First-principles data

formula; space group; system; experimental value; method; remark; result
monoclinic Li3Ni4CoO8; #12; -; -; r2SCAN meta-GGA; the magnetic order is undecided; "largest site-resolved magnetic moment 1.59 μ_B; magnetisation μ_0M 0.17 T; Fermi-level spin polarization magnitude 100 %; energy advantage of parallel spin alignment over the best alternative arrangement -63 meV per magnetic atom"
tetragonal PrNi2Si2; #139; (103) surface; -; RPBE; -; "H adsorption energy (RPBE) -0.32 eV; S adsorption energy (RPBE) -1.92 eV; ΔE_H* − ΔE_S* (RPBE) 1.59 eV"
Sc12Ni6Te; Im-3; -; -; r²SCAN+rVV10; -; bulk modulus 79 GPa
tetragonal W5Ge3; #140; (321) surface; -; r2SCAN meta-GGA; -; γ_surf 1.70 J/m2
LiSmSe2; I41/amd; -; -; r²SCAN+rVV10; -; bulk modulus 51 GPa
olivine-type Mg2SnSe4; -; -; -; r2SCAN meta-GGA; -; "theoretical density 4.52 g/cm³; ΔE vs. competing phases 5 meV atom⁻¹; atomization energy per atom 3.42 eV per atom"
rhombohedral HgIn2Se3; #160; -; -; HSE06 hybrid DFT; -; theoretical smallest direct gap 0.07 eV
hexagonal ZnWN2; #194; -; -; HSE06 hybrid DFT; -; theoretical E_g 0.96 eV
triclinic ordered Sb2Se2.625S0.375; #2; Ca substituting for Sb; -; r²SCAN+rVV10, against HSE06's band edges; -; "E_C − E_D 1.19 eV; energy of the defect's acceptor level (E_VBM = 0) 0.28 eV; depth of the defect's deepest level from the nearer band edge 0.28 eV"
cubic TiMoRe2; #225; (211) surface; -; r²SCAN+rVV10; -; γ_surf 3.84 J/m2
cubic YPaTc2; #225; -; -; r2SCAN meta-GGA; -; volume per atom 19.9 Å3/atom
2-MnP4; #2; -; density 4.065 g/cm³ (triclinic 2-layer (2L), 298 K, X-ray density); r2SCAN meta-GGA; -; "theoretical density 4.10 g/cm³; ΔE vs. competing phases -69 meV atom⁻¹; atomization energy per atom 3.70 eV per atom"
orthorhombic TiCoNi2; #38; -; -; r2SCAN meta-GGA; -; "G 99 GPa; modulus of elasticity in tension 254 GPa"
chalcopyrite CdSnP2; I-42d; (211) surface; -; r²SCAN+rVV10; -; γ_surf 0.86 J/m2
antifluorite Rb2O; -; (331) surface; -; r2SCAN meta-GGA; -; γ_surf 0.25 J/m2
MoO(SO4); P4/n; -; -; HSE06 hybrid DFT; -; heat of formation -1.51 eV per atom
rhombohedral Ba2MnTiO6; #166; -; -; r²SCAN+U; -; surface V_O formation energy 0.87 eV
Y2Hf2O7 pyrochlore; -; -; -; r2SCAN meta-GGA; -; "theoretical density 7.51 g/cm³; ΔE vs. competing phases 33 meV atom⁻¹; atomization energy per atom 7.56 eV per atom"
rhombohedral Sr2CuO2Cl; #166; (10-14) surface; -; r²SCAN+rVV10; -; ionisation energy 3.70 eV
trigonal InRu2O6; #164; -; -; r2SCAN meta-GGA; -; "largest site-resolved magnetic moment 0.64 μ_B; magnetisation μ_0M 0.00 T; Fermi-level spin polarization magnitude 0.00 %; energy advantage of parallel spin alignment over the best alternative arrangement -52 meV per magnetic atom"
monoclinic MnCoSi2; #4; -; -; r2SCAN meta-GGA; -; "G 114 GPa; modulus of elasticity in tension 289 GPa"
tetragonal Ni11Ge2Se4; #115; -; -; r²SCAN+rVV10; -; bulk modulus 81 GPa
monoclinic Y4N3; #12; (101) surface; -; r2SCAN meta-GGA; -; work function Φ 2.09 eV
orthorhombic Sr2NiGe3; #69; (111) surface, spin-restricted; -; r2SCAN meta-GGA; -; γ_surf 0.79 J/m2
AuIn2; Fm-3m; -; -; r2SCAN meta-GGA; -; net magnetic moment μ 0.00 μB/atom
cryolite-type Na3CuF6; #14; -; -; r²SCAN+U+rVV10; -; bulk modulus 58 GPa
tetragonal Tb2Pd5Ge2; #123; -; -; r2SCAN meta-GGA; -; ΔE for the lowest-energy site swap of two unlike atoms 1.49 eV
orthorhombic BaNiO2; #63; O interstitial; -; r²SCAN+U; may include the filling of a band; binding energy E_b of one inserted O atom 1.23 eV
monoclinic RuPd15B8; #8; -; -; r2SCAN meta-GGA; -; "theoretical density 9.76 g/cm³; ΔE vs. competing phases 26 meV atom⁻¹; atomization energy per atom 5.14 eV per atom; electronic density of states at the Fermi level N(E_F) 0.27 per eV per atom"
rhombohedral ordered W0.875Mo0.125; #166; B interstitial; -; r2SCAN meta-GGA; -; "binding energy E_b of one inserted B atom -2.09 eV; excess volume of the cell with one added B atom over the pristine cell 9.8 Å3; ΔM_tot of the cell on adding one B atom 0.00 μ_B"
monoclinic Nd4Mg3Co2; #10; -; -; DFT-LDA; 4f moments left out; net magnetic moment μ 0.00 μB/atom
tetragonal In2Se2S; #109; -; -; HSEsol; -; heat of formation -0.61 eV per atom